Calculated properties

Crystal & System & Theory & Remark & Result \\
\hline
amorphous Si$_3$N$_4$ surface with 4.3 NH$_2$ nm⁻² and 4.3 NH nm⁻² & reaction N-H* + Mo(NtBu)2(NMe2)2 → N-Mo(NtBu)2(NMe2)* + HNMe2 (Mo(NtBu)2(NMe2)2 = bis(tert-butylimido)bis(dimethylamido)molybdenum) at a full inhibitor layer of butanal (bound by butanal → C4H8O*; 0.9 per nm²), 10 Pa gas pressure, 1.16 nm² cell & transition-state theory on HSE06-D3(BJ)//r²SCAN+rVV10 & not checked against measurements; crowded by its periodic images; its edge-sharing tetrahedra may be unusually reactive; one patch of a glass that a learned potential made; the slab has a lower form; with estimated vibrations & activation energy of the reaction from the adsorbed state, from the local Arrhenius slope at 250 °C 0.74 eV; lg(k/s⁻¹) for the reaction starting from the adsorbed state, 250 °C 4.3 \\
SiOCH, modeled as methylated amorphous SiO$_2$ with 2.8 Si-CH$_3$ and 1.4 OH per nm² & reaction O-H* + AlEt3 → O-AlEt2* + C2H6 (AlEt3 = triethylaluminium), 10 Pa gas pressure, 1.45 nm² cell & transition-state theory on r²SCAN+rVV10 & this method missed its lab check on sticking probabilities; one patch of a glass that a learned potential made; the slab may have a lower form & activation energy of the reaction from the adsorbed state, from the local Arrhenius slope at 250 °C 0.23 eV; log10 of the pre-exponential factor for the reaction from the adsorbed state in s⁻¹ at 250 °C 13.2; lg(k/s⁻¹) for the reaction starting from the adsorbed state, 250 °C 11.0; log10 of the reverse rate constant in s⁻¹ at 250 °C -4.3; lg of the reactive collision probability at the surface at 250 °C 0.0 \\
clean TiN(100) & reaction RuO4 → RuO3* + O* at a full inhibitor layer of trichloro(propyl)silane (bound by Si(nPr)Cl3 → SiC3H7Cl2* + Cl*; 1.7 per nm²), 10 Pa gas pressure, 1.78 nm² cell & transition-state theory on r²SCAN+rVV10 & not checked against measurements; its electronic state is in doubt; with estimated vibrations & activation energy of the reaction from the adsorbed state, from the local Arrhenius slope at 250 °C 1.83 eV; log10 of the pre-exponential factor for the reaction from the adsorbed state in s⁻¹ at 250 °C 13.2; lg(k/s⁻¹) for the reaction starting from the adsorbed state, 250 °C -4.4; log10 of the one-way (forward) rate per site in s⁻¹ at 250 °C, with no reverse reaction -4.4 \\
bare W(110) & reaction HfCl4 → HfCl3* + Cl* at a full inhibitor layer of 1,2,4-triazole (bound by triazole → C2H3N3*; 2.7 per nm²), less one molecule per cell,, 1.48 nm² cell, gas at 10 Pa & transition-state theory on optB88-vdW//r²SCAN+rVV10 & not checked against measurements; an unconfirmed saddle; with estimated vibrations & activation energy of the reaction from the adsorbed state, from the local Arrhenius slope at 250 °C 0.20 eV; lg(k/s⁻¹) for the reaction starting from the adsorbed state, 250 °C 11.2; log10 of the reverse rate constant in s⁻¹ at 250 °C 12.6; log10 of the one-way (forward) rate per site in s⁻¹ at 250 °C, with no reverse reaction 4.1 \\
model native oxide of Cu: Cu$_2$O(100), bridging OH coverage 5.6 per nm² & reaction O-H* + CoCp2 → O-Co(C5H5)* + CpH (CoCp2 = bis(cyclopentadienyl)cobalt), 10 Pa gas pressure, 1.43 nm² cell & transition-state theory on HSE06-D3(BJ)//r²SCAN+rVV10 & r2SCAN+rVV10 missed its lab check on sticking probabilities; a spin crossing wasn't calculated; its electronic state is in doubt & activation energy of the reaction from the adsorbed state, from the local Arrhenius slope at 250 °C 1.28 eV; lg(k/s⁻¹) for the reaction starting from the adsorbed state, 250 °C -0.7; log10 of the reverse rate constant in s⁻¹ at 250 °C 10.4; lg of the reactive collision probability at the surface at 250 °C -10.5 \\
amorphous HfO$_2$ with 6.7 OH per 100 Å² of surface & reaction O-H* + Hf(MeCp)2Me(OMe) → O-Hf(MeCp)2Me* + MeOH (Hf(MeCp)2Me(OMe) = methoxo(methyl)bis(methylcyclopentadienyl)hafnium) at a full inhibitor layer of butanethiol (bound by BuSH + OH* → C4H9S* + H2O; 3.3 per nm²), less one molecule per cell,, 10 Pa gas pressure, 1.19 nm² cell & transition-state theory on optB88-vdW//r²SCAN+rVV10 & not checked against measurements; one patch of a glass that a learned potential made; with estimated vibrations & activation energy of the reaction from the adsorbed state, from the local Arrhenius slope at 250 °C 0.41 eV; lg(k/s⁻¹) for the reaction starting from the adsorbed state, 250 °C 6.4; log10 of the reverse rate constant in s⁻¹ at 250 °C 9.9; −k$_B$ d ln k$_{des}$/d(1/T) of the gaseous product at 250 °C 0.61 eV; decadic logarithm of the rate constant for release of the gaseous product from the surface in s⁻¹ at 250 °C 9.8; lg of the reactive collision probability at the surface at 250 °C -2.3 \\
clean (0001) facet of Ru & reaction [C2H3O2]* + MoCl5 → Cl* + [C2H3O2]MoCl4* at a full inhibitor layer of acetic acid (bound by AcOH → C2H3O2* + ½ H2; 7.6 per nm²), less one molecule per cell,, 10 Pa gas pressure, 1.57 nm² cell & transition-state theory on optB88-vdW//r²SCAN+rVV10 & not checked against measurements; from a constrained structure, not a true saddle; the adsorbed precursor is ionized, so this holds only at about one per cell; the top may be a constrained point on the way into the layer; with estimated vibrations & activation energy of the reaction from the adsorbed state, from the local Arrhenius slope at 400 °C 1.06 eV; lg(k/s⁻¹) for the reaction starting from the adsorbed state, 400 °C 4.1; log10 of the one-way (forward) rate per site in s⁻¹ at 400 °C, with no reverse reaction 3.1 \\
amorphous Al2O3 with 7.2 OH per nm² & reaction O-H* + Hf(MeCp)2Me2 → O-Hf(MeCp)2Me* + CH4 (Hf(MeCp)2Me2 = dimethylbis(methylcyclopentadienyl)hafnium), 2.22 nm² cell, gas at 10 Pa & transition-state theory on r²SCAN+rVV10 & this method missed its lab check on sticking probabilities; includes a surface proton's move; one patch of a glass that a learned potential made; the slab has a lower form & activation energy of the reaction from the adsorbed state, from the local Arrhenius slope at 250 °C 0.20 eV; log10 of the pre-exponential factor for the reaction from the adsorbed state in s⁻¹ at 250 °C 11.0; lg(k/s⁻¹) for the reaction starting from the adsorbed state, 250 °C 9.1 \\
clean (110) facet of Mo & reaction Mo(CO)6 → Mo(CO)5* + CO* at a full inhibitor layer of methanethiol (bound by MeSH → CH3S* + ½ H2; 7.8 per nm²), 10 Pa gas pressure, 1.54 nm² cell & transition-state theory on r²SCAN+rVV10 & not checked against measurements; from a constrained structure, not a true saddle; with estimated vibrations & activation energy of the reaction from the adsorbed state, from the local Arrhenius slope at 250 °C 1.02 eV; log10 of the pre-exponential factor for the reaction from the adsorbed state in s⁻¹ at 250 °C 9.0; lg(k/s⁻¹) for the reaction starting from the adsorbed state, 250 °C -0.9; log10 of the reverse rate constant in s⁻¹ at 250 °C 10.2; log10 of the one-way (forward) rate per site in s⁻¹ at 250 °C, with no reverse reaction -9.8 \\
clean (111) facet of Cu & reaction Ru(EtCp)2 → C14H17Ru* + H* (by C-H scission; Ru(EtCp)2 = bis(ethylcyclopentadienyl)ruthenium) at a full inhibitor layer of methanethiol (bound by MeSH → CH3S* + ½ H2; 6.1 per nm²), less one molecule per cell,, 10 Pa gas pressure, 1.48 nm² cell & transition-state theory on r²SCAN+rVV10 & not checked against measurements; an unconfirmed saddle; the inhibitors move aside, over an unknown barrier; with estimated vibrations & activation energy of the reaction from the adsorbed state, from the local Arrhenius slope at 250 °C 1.55 eV; log10 of the pre-exponential factor for the reaction from the adsorbed state in s⁻¹ at 250 °C 13.9; lg(k/s⁻¹) for the reaction starting from the adsorbed state, 250 °C -1.1; log10 of the reverse rate constant in s⁻¹ at 250 °C 6.5; lg of the reactive collision probability at the surface at 250 °C -11.7 \\
H/Si(100)-(2×1) at one H per dimer atom & reaction Si-H* + PCl3 → Si-Cl* + PHCl2, 10 Pa gas pressure, 1.18 nm² cell & transition-state theory on optB88-vdW//r²SCAN+rVV10 & r2SCAN+rVV10 missed its lab check on sticking probabilities & activation energy of the reaction from the adsorbed state, from the local Arrhenius slope at 250 °C 1.06 eV; lg(k/s⁻¹) for the reaction starting from the adsorbed state, 250 °C 2.2; log10 of the reverse rate constant in s⁻¹ at 250 °C -2.7; lg of the reactive collision probability at the surface at 250 °C -10.5 \\